Simulation summary

Calculations on LaPtIn3 in I4mm with r2SCAN yield an unscreened plasma frequency of 4.76 eV, a root-mean-square Fermi velocity of 6.88 ×10⁵ m/s, a λ × ρ_0 of 15.4 ×10⁻¹⁶ Ω m², a smallest intraband plasma frequency of 4.30 eV, a ħω_p (max) of 4.97 eV and a best-axis ρλ of 14.2 ×10⁻¹⁶ Ω m².
Calculations on Mg2Pt3Ge in P63/mmc with r2SCAN yield an unscreened plasma frequency of 4.14 eV, a root-mean-square Fermi velocity of 6.05 ×10⁵ m/s, a λ × ρ_0 of 18.4 ×10⁻¹⁶ Ω m², a smallest intraband plasma frequency of 3.37 eV, a ħω_p (max) of 5.37 eV and a best-axis ρλ of 11.6 ×10⁻¹⁶ Ω m².
Calculations on SrCu3Si2 in C2/m with r2SCAN yield an unscreened plasma frequency of 4.55 eV, a root-mean-square Fermi velocity of 5.68 ×10⁵ m/s, a λ × ρ_0 of 14.3 ×10⁻¹⁶ Ω m², a smallest intraband plasma frequency of 3.24 eV, a ħω_p (max) of 6.01 eV and a best-axis ρλ of 8.64 ×10⁻¹⁶ Ω m².
With r2SCAN, we obtain for EuLuPd2 in P4/mmm an unscreened plasma frequency of 4.76 eV, a root-mean-square Fermi velocity of 5.91 ×10⁵ m/s, a λ × ρ_0 of 13.9 ×10⁻¹⁶ Ω m², a smallest intraband plasma frequency of 4.51 eV, a ħω_p (max) of 4.88 eV and a best-axis ρλ of 13.4 ×10⁻¹⁶ Ω m².
With r2SCAN, we obtain for Sr5Zn5Ga2 in C2/m an unscreened plasma frequency of 3.17 eV, a root-mean-square Fermi velocity of 4.02 ×10⁵ m/s, a λ × ρ_0 of 20.9 ×10⁻¹⁶ Ω m², a smallest intraband plasma frequency of 3.11 eV, a ħω_p (max) of 3.23 eV and a best-axis ρλ of 18.9 ×10⁻¹⁶ Ω m².
Calculations on BaMg2PdGa in P4/mmm with r2SCAN yield an unscreened plasma frequency of 2.76 eV, a root-mean-square Fermi velocity of 5.00 ×10⁵ m/s, a λ × ρ_0 of 35.5 ×10⁻¹⁶ Ω m², a smallest intraband plasma frequency of 2.67 eV, a ħω_p (max) of 2.93 eV and a best-axis ρλ of 30.5 ×10⁻¹⁶ Ω m².
With r2SCAN, we obtain for Ti2VCuN in P4/mmm an unscreened plasma frequency of 2.78 eV, a root-mean-square Fermi velocity of 2.71 ×10⁵ m/s, a λ × ρ_0 of 17.9 ×10⁻¹⁶ Ω m², a smallest intraband plasma frequency of 2.76 eV, a ħω_p (max) of 2.79 eV and a best-axis ρλ of 17.0 ×10⁻¹⁶ Ω m².
With r2SCAN, we obtain for Ca3Pd2Ge2 in Pbcm an unscreened plasma frequency of 2.03 eV, a root-mean-square Fermi velocity of 3.20 ×10⁵ m/s, a λ × ρ_0 of 40.7 ×10⁻¹⁶ Ω m², a smallest intraband plasma frequency of 1.07 eV, a ħω_p (max) of 2.74 eV and a best-axis ρλ of 24.2 ×10⁻¹⁶ Ω m².
With r2SCAN, we obtain for YScAl3Si2 in Cm an unscreened plasma frequency of 4.27 eV, a root-mean-square Fermi velocity of 6.64 ×10⁵ m/s, a λ × ρ_0 of 19.0 ×10⁻¹⁶ Ω m², a smallest intraband plasma frequency of 3.90 eV, a ħω_p (max) of 4.59 eV and a best-axis ρλ of 17.2 ×10⁻¹⁶ Ω m².
Calculations on Fe2CoPt in P4/mmm with r2SCAN yield an unscreened plasma frequency of 4.04 eV, a root-mean-square Fermi velocity of 4.18 ×10⁵ m/s, a λ × ρ_0 of 13.5 ×10⁻¹⁶ Ω m², a smallest intraband plasma frequency of 2.15 eV, a ħω_p (max) of 4.70 eV and a best-axis ρλ of 10.2 ×10⁻¹⁶ Ω m².
Calculations on Mg2Ir2Si3 in C2/m with r2SCAN yield an unscreened plasma frequency of 4.77 eV, a root-mean-square Fermi velocity of 7.58 ×10⁵ m/s, a λ × ρ_0 of 17.7 ×10⁻¹⁶ Ω m², a smallest intraband plasma frequency of 3.62 eV, a ħω_p (max) of 5.72 eV and a best-axis ρλ of 13.4 ×10⁻¹⁶ Ω m².
Calculations on SrNi6Cu6 in Immm with r2SCAN yield an unscreened plasma frequency of 3.65 eV, a root-mean-square Fermi velocity of 3.22 ×10⁵ m/s, a λ × ρ_0 of 12.8 ×10⁻¹⁶ Ω m², a smallest intraband plasma frequency of 2.83 eV, a ħω_p (max) of 4.10 eV and a best-axis ρλ of 10.2 ×10⁻¹⁶ Ω m².
Calculations on W2Mn3Fe in P63/mmc with r2SCAN yield an unscreened plasma frequency of 1.66 eV, a root-mean-square Fermi velocity of 1.55 ×10⁵ m/s, a λ × ρ_0 of 29.8 ×10⁻¹⁶ Ω m², a smallest intraband plasma frequency of 1.63 eV, a ħω_p (max) of 1.72 eV and a best-axis ρλ of 28.1 ×10⁻¹⁶ Ω m².
With r2SCAN+rVV10, we obtain for BaSc2Sb2O in P4/mmm an unscreened plasma frequency of 1.92 eV, a root-mean-square Fermi velocity of 4.87 ×10⁵ m/s, a λ × ρ_0 of 68.4 ×10⁻¹⁶ Ω m², a smallest intraband plasma frequency of 1.47 eV, a ħω_p (max) of 2.59 eV and a best-axis ρλ of 46.5 ×10⁻¹⁶ Ω m².
With r2SCAN, we obtain for La2Ni3IrAs4 in P-4m2 an unscreened plasma frequency of 3.16 eV, a root-mean-square Fermi velocity of 4.73 ×10⁵ m/s, a λ × ρ_0 of 25.9 ×10⁻¹⁶ Ω m², a smallest intraband plasma frequency of 2.83 eV, a ħω_p (max) of 3.31 eV and a best-axis ρλ of 22.8 ×10⁻¹⁶ Ω m².
Calculations on FePd12Cu3 in P4/mmm with r2SCAN yield an unscreened plasma frequency of 5.28 eV, a root-mean-square Fermi velocity of 3.90 ×10⁵ m/s, a λ × ρ_0 of 9.00 ×10⁻¹⁶ Ω m², a smallest intraband plasma frequency of 4.99 eV, a ħω_p (max) of 5.41 eV and a best-axis ρλ of 8.49 ×10⁻¹⁶ Ω m².
Calculations on LaTiSi3 in P63/mmc with r2SCAN yield an unscreened plasma frequency of 2.99 eV, a root-mean-square Fermi velocity of 4.89 ×10⁵ m/s, a λ × ρ_0 of 29.1 ×10⁻¹⁶ Ω m², a smallest intraband plasma frequency of 2.96 eV, a ħω_p (max) of 3.04 eV and a best-axis ρλ of 28.7 ×10⁻¹⁶ Ω m².
With r2SCAN, we obtain for TaNb6W3 in P21/m an unscreened plasma frequency of 5.91 eV, a root-mean-square Fermi velocity of 4.92 ×10⁵ m/s, a λ × ρ_0 of 7.62 ×10⁻¹⁶ Ω m², a smallest intraband plasma frequency of 5.75 eV, a ħω_p (max) of 6.03 eV and a best-axis ρλ of 7.24 ×10⁻¹⁶ Ω m².
With r2SCAN, we obtain for BaPd in Cmcm an unscreened plasma frequency of 1.53 eV, a root-mean-square Fermi velocity of 4.45 ×10⁵ m/s, a λ × ρ_0 of 99.8 ×10⁻¹⁶ Ω m², a smallest intraband plasma frequency of 1.28 eV, a ħω_p (max) of 1.85 eV and a best-axis ρλ of 68.4 ×10⁻¹⁶ Ω m².
With r2SCAN, we obtain for La5Ga2Sn2 in Cmce an unscreened plasma frequency of 1.71 eV, a root-mean-square Fermi velocity of 2.41 ×10⁵ m/s, a λ × ρ_0 of 44.3 ×10⁻¹⁶ Ω m², a smallest intraband plasma frequency of 1.13 eV, a ħω_p (max) of 2.02 eV and a best-axis ρλ of 32.6 ×10⁻¹⁶ Ω m².
Calculations on CaScSb in I4/mmm with r2SCAN+rVV10 yield an unscreened plasma frequency of 2.41 eV, a root-mean-square Fermi velocity of 3.57 ×10⁵ m/s, a λ × ρ_0 of 32.9 ×10⁻¹⁶ Ω m², a smallest intraband plasma frequency of 1.18 eV, a ħω_p (max) of 2.83 eV and a best-axis ρλ of 24.6 ×10⁻¹⁶ Ω m².
With r2SCAN, we obtain for LaAu2Ge3 in I4/mmm an unscreened plasma frequency of 3.90 eV, a root-mean-square Fermi velocity of 6.23 ×10⁵ m/s, a λ × ρ_0 of 22.0 ×10⁻¹⁶ Ω m², a smallest intraband plasma frequency of 2.21 eV, a ħω_p (max) of 4.52 eV and a best-axis ρλ of 16.8 ×10⁻¹⁶ Ω m².
Calculations on CeZnSi in P-6m2 with r2SCAN yield an unscreened plasma frequency of 2.35 eV, a root-mean-square Fermi velocity of 2.26 ×10⁵ m/s, a λ × ρ_0 of 23.6 ×10⁻¹⁶ Ω m², a smallest intraband plasma frequency of 2.31 eV, a ħω_p (max) of 2.37 eV and a best-axis ρλ of 23.2 ×10⁻¹⁶ Ω m².
With r2SCAN, we obtain for Y2Ir4GaGe3 in P-4m2 an unscreened plasma frequency of 3.90 eV, a root-mean-square Fermi velocity of 4.31 ×10⁵ m/s, a λ × ρ_0 of 15.4 ×10⁻¹⁶ Ω m², a smallest intraband plasma frequency of 2.87 eV, a ħω_p (max) of 4.33 eV and a best-axis ρλ of 13.2 ×10⁻¹⁶ Ω m².